DFT results

Cd4MnSe4Te in I-4 / GGA-PBEsol (remark: doubtful: the gap is so narrow that the bands may be inverted) / hole effective mass (harmonic mean over directions) 0.093 m₀